Simulation summary

We ran r²SCAN on Ca4Au5Ge3 (Cm, #8) and found that its shear elastic modulus is 33 GPa and its Young's modulus is 87 GPa. When Sc2WO6 (P42/mnm) is calculated with phonons at Γ and the response to a field (r²SCAN), the static dielectric constant εs (AMSET input) is 34.2 and the effective POP energy is 84 meV.